DFT results

When rhombohedral HoB₆O₉(OH)₃ [R3c, no. 161] is calculated with r²SCAN, the average electron effective mass is 0.73 m_e.

We ran r2SCAN+rVV10 on triclinic C₇H₅N₃O₆ [P1̄, no. 2] and found that its mean Bader charge on carbon atoms is 0.14 e, its mean Bader charge on hydrogen atoms is 0.10 e, its mean Bader charge on oxygen atoms is -0.45 e and its mean Bader charge on nitrogen atoms is 0.42 e.